Computed values

Task: estimate the HSE06 result for the (11-20) facet of Po (space group R-3m, #166) (11.9 Å slab) (remark: doubtful: it includes the strain energy of another functional's geometry).
Answer: γ_surf 0.37 J/m²

Q: What does MACE-MPA-0 (machine-learned potential) give for the (100) surface of SrMgPdGe2 (space group I-4m2) (8.6 Å film)?
A: The γ_surf is 0.84 J/m².

Q: What does LDA give for the (100) facet of Pb3SnSe4 (space group I4/mmm, #139) (15.2 Å slab) (remark: doubtful: it includes the strain energy of another functional's geometry)?
A: The γ_surf is 0.27 J/m².

Task: estimate the HISS result for the (110) facet of Ta8V (space group I4/mmm, #139) (13.8 Å slab) (remark: doubtful: it includes the strain energy of another functional's geometry).
Answer: γ_surf 2.70 J/m²

Task: estimate the LDA result for the (11-20) facet of ZrNiSi (space group P6_3mc, #186) (6.0 Å slab) (remark: doubtful: it includes the strain energy of another functional's geometry).
Answer: γ_surf 2.52 J/m²

Task: estimate the r2SCAN+rVV10 result for the (001) facet of Au3O4 (space group P2_1/c, #14) (8.1 Å slab).
Answer: γ_surf 1.58 J/m²

Q: What does SCAN give for the (110) facet of Cs2In2As2O (space group C2/m, #12) (12.1 Å slab) (remark: doubtful: it includes the strain energy of another functional's geometry)?
A: The γ_surf is 0.43 J/m².

Task: estimate the SevenNet-0+D3(BJ) (machine-learned potential) result for the (100) surface of BeZn3Te4 (space group I-42m) (11.9 Å film).
Answer: γ_surf 0.89 J/m²

Q: What does SevenNet-l3i5 (machine-learned potential) give for the (10-10) surface of Sc3NiAl5 (space group P-62m) (17.3 Å film)?
A: The γ_surf is 1.26 J/m².

Q: What does r2SCAN give for the (110) surface of TaNbW2 (space group P4/mmm) (9.1 Å film)?
A: The γ_surf is 2.95 J/m².

Q: What does MACE-MPA-0 (machine-learned potential) give for the (010) facet of MnFe3Co (space group Cm, #8) (3.9 Å slab)?
A: The γ_surf is 2.22 J/m².

Task: estimate the PBEsol result for the (101) surface of SmB2C2 (space group P4/mbm) (7.6 Å film).
Answer: γ_surf 1.98 J/m²

Q: What does EAM (force field) give for the (110) facet of Fe3Pt2Ni (space group P4/mmm, #123) (3.7 Å slab)?
A: The γ_surf is 2.44 J/m².

Q: What does PBEsol give for the (110) surface of KO (space group Cmce) (4.8 Å film)?
A: The γ_surf is 0.34 J/m².

Task: estimate the PBEsol result for the (10-11) facet of PdAu2 (space group R-3m, #166) (3.7 Å slab).
Answer: γ_surf 1.53 J/m²

Task: estimate the PET-OMAD-S+D3(BJ) (machine-learned potential) result for the (110) surface of HfNH (space group F-43m) (5.2 Å film).
Answer: γ_surf 2.30 J/m²